Simulation summary

| Compound | Symmetry | System | Functional | Remark | Result |
|---|---|---|---|---|---|
| BaMg$_{2}$Bi$_{2}$ | P$\bar{3}$m1, trigonal | hydrogen in an interstitial position, in the growth limit that most favours this defect | r2SCAN+rVV10 with HSE06 band edges | - | charge-state +1 formation energy (E$_{F}$ at the VB maximum) 1.35 eV; charge-state -1 formation energy (E$_{F}$ at the VB maximum) 1.69 eV |
| Al$_{2}$GeSe | I$\bar{4}$2d, tetragonal | selenium-on-germanium antisite | r2SCAN with HSE06 band edges | further charges may be stable | ε(2+/0) − E$_{v}$ 1.27 eV; E$_{c}$ − ε(2+/0) 0.54 eV |
| Ge7Si25 | P1 | interstitial H | r2SCAN with HSE06 band edges | - | ε(+/-) − E$_{v}$ 0.62 eV; E$_{c}$ − ε(+/-) 0.44 eV |
| LaSiP$_{3}$ | P2$_{1}$/c, monoclinic | (102)-oriented surface, top layer La, then P, from the bulk band edges | r²SCAN | - | VBM depth below vacuum 4.53 eV |
| ScSbSe$_{3}$ | P2$_{1}$/m, monoclinic | nickel dopant on a scandium site, in the growth limit that most favours this defect | r2SCAN+rVV10 with HSE06 band edges | further charges may be stable | defect formation energy E^f for a mid-gap Fermi level 0.09 eV |
| C$_{2}$H$_{7}$N$_{4}$NaO$_{2}$ | Pnma, orthorhombic | (010)-oriented surface, top layer 2 H, then O and H, from the bulk band edges | r2SCAN+rVV10 | - | VBM depth below vacuum 5.94 eV |
| CdZnS$_{2}$ | Pmc2$_{1}$, orthorhombic | cadmium vacancy | r2SCAN with HSE06 band edges | further charges may be stable | unpaired electron number in the q = +2 state 0.00; unpaired electron number in the q = -1 state 1; unpaired electron number in the q = -2 state 0.00 |
| Nd$_{3}$UO$_{6}$Cl$_{3}$ | P6$_{3}$/m, hexagonal | (10$\bar{1}$0)-oriented surface, top layer Cl, then Nd | r²SCAN | 4f levels left out | isotropic surface stress f (tensile positive) 0.7 N/m |
| TeSeO4 | Pmmn | - | HSE | - | calculated band gap energy E$_{g}$ of the free-standing monolayer 4.98 eV |
| Sr$_{7}$Zr(BO$_{3}$)$_{6}$ | R$\bar{3}$, rhombohedral | oxygen vacancy, site (0.01, 0.74, 0.8), multiplicity 18, Wyckoff letter f | HSE | - | ε(2+/+) − E$_{v}$ 3.17 eV; E$_{c}$ − ε(2+/+) 2.70 eV; ε(+/0) − E$_{v}$ 3.41 eV; E$_{c}$ − ε(+/0) 2.45 eV; ε(0/-) − E$_{v}$ 5.42 eV; E$_{c}$ − ε(0/-) 0.44 eV |
| BaMo$_{4}$O$_{8}$(PO$_{4}$)$_{2}$ | I$\bar{4}$2m, tetragonal | molybdenum vacancy | r2SCAN with HSE06 band edges | - | unpaired electron number in the q = -3 state 1; unpaired electron number in the q = -4 state 0.00 |
| KAlH$_{4}$P$_{4}$O$_{14}$ | P$\bar{1}$, triclinic | (010)-oriented surface, top layer half a plane of KH$_{2}$, then O | r2SCAN+rVV10 | - | perpendicular relaxation of the outermost potassium atoms away from the slab's central plane -0.45 angstrom |
| Ga$_{7}$AlP$_{8}$ | F$\bar{4}$3m, cubic | (100)-oriented surface, top layer half a plane of Ga, then 4 P | r²SCAN | - | onset of empty surface states below the bulk CB edge 0.61 eV; isotropic surface stress f (tensile positive) -0.1 N/m |
| Rb$_{2}$AgCl$_{3}$ | Pnma, orthorhombic | (101)-oriented surface, top layer Ag, then 2 Cl | r2SCAN+rVV10 | - | perpendicular relaxation of the outermost silver atoms away from the slab's central plane -0.58 angstrom |
| CeNiAl$_{4}$ | Cmcm, orthorhombic | (100)-oriented surface, top layer CeNiAl$_{4}$, then CeNiAl$_{4}$ | r²SCAN | - | perpendicular relaxation of the outermost nickel atoms away from the slab's central plane -0.13 angstrom; perpendicular relaxation of the outermost cerium atoms away from the slab's central plane 0.16 angstrom |
| Ca$_{4}$Al$_{2}$Si$_{2}$O$_{11}$ | C2, monoclinic | calcium vacancy, 2a site, fractional coordinates 0, 0, 0, growth limit where the defect forms most readily | r2SCAN with HSE06 band edges | further charges may be stable | defect formation energy E^f for a mid-gap Fermi level -1.39 eV |
| CaGa$_{2}$S$_{4}$ | Fddd, orthorhombic | (011)-oriented surface, top layer S, then 3 S | r²SCAN | - | mean surface energy γ 0.46 J/m²; position of filled surface states above the valence band edge 0.92 eV; average isotropic surface stress (positive = tensile) 0.9 N/m |
| Y3Co | Pnma | (010) surface, ending in Y over YCo | r²SCAN | - | local magnetic moment of the topmost Co atoms 0.78 Bohr magnetons |
| Mn2Sn3O8 | C2/m | (31-1) surface, ending in O over SnO2 | r2SCAN+U | - | E$_{surf}$ 0.98 J/m² |
| GaN | - | lanthanum hopping between interstitial positions, q=+3 | RPA+ on HSE06's orbitals | In r2SCAN a form with the displaced host atom further from the guest, or the host further rearranged, lies up to 0.8 eV below the lowest compact form; In earlier runs, with structures that HSE06 relaxed itself, its barrier was 0.84 eV, so r2SCAN's may not suit this or the later methods; this method missed its lab check | E$_{m}$ in the (0 0 1) plane 0.87 eV |
| W$_{2}$N | P6$_{3}$/mmc, hexagonal | (10$\bar{1}$0)-oriented surface, top layer W$_{2}$N, then W$_{2}$N | r²SCAN | - | isotropic surface stress f (tensile positive) 3.5 N/m |
| RhZn$_{5}$ | Immm, orthorhombic | (011)-oriented surface, top layer half a plane of Zn, then Zn and Zn | r²SCAN | - | work function Φ 4.47 eV |
| Sr3WN4 | Pmn21 | W on N's site, site 4b at 0.2 0.69 0.55, in the growth that favours it most | r2SCAN with HSE06 band edges | further charges may be stable | defect formation energy E^f for a mid-gap Fermi level 6.83 eV |
| HgCd2Se3 | Cc | F on Se's site, site 4a at 0.37 0.42 0.12, in the growth that favours it most | r2SCAN+rVV10 with HSE06 band edges | - | charge-state +1 formation energy (E$_{F}$ at the VB maximum) 0.23 eV; charge-state 0 formation energy (E$_{F}$ at the VB maximum) 1.16 eV; charge-state -1 formation energy (E$_{F}$ at the VB maximum) 2.31 eV |